Simulation summary

According to HSE06, Ba substituting for Sr in LiSrBi in Pnma (1 in 8) has a calculated widest gap near the Fermi level of 1.040 eV and a calculated gap between filled and empty levels of 1.040 eV.

According to HISS, a sheet of MgMn2O8 has a calculated widest gap near the Fermi level of 3.526 eV and a calculated gap between filled and empty levels of 3.526 eV.

At the HSE06 level, a substitutional P impurity at the S site (6-fold site) in monoclinic ScTl2BiS4 in P2/m (1/16 substitution) shows a calculated widest gap near the Fermi level of 0.983 eV and a calculated gap between filled and empty levels of 0.000 eV.

According to PBEsol, monoclinic B6P5As in Cm has a calculated widest gap near the Fermi level of 1.032 eV and a calculated gap between filled and empty levels of 1.032 eV.

According to LDA, YSc2GaN4 in Pm has a calculated widest gap near the Fermi level of 1.702 eV and a calculated gap between filled and empty levels of 1.702 eV.

At the GW (G₀W₀@HSE06) level, a substitutional Cl impurity at the O site (site 2 of 3) in monoclinic La2WO6 in P21/c (with 8.33% chlorine) shows a calculated widest gap near the Fermi level of 3.072 eV and a calculated gap between filled and empty levels of 2.450 eV.

According to r2SCAN+rVV10, W substituting for Nb in K3Ta2NbO9 in Cmmm (1 in 4) has a calculated widest gap near the Fermi level of 2.337 eV and a calculated gap between filled and empty levels of 0.000 eV.

According to HSE06, a neutral missing In atom (site 1 of 2) in monoclinic InGaAlP3 in Pm (24 atoms per supercell) has a calculated widest gap near the Fermi level of 1.723 eV and a calculated gap between filled and empty levels of 0.000 eV.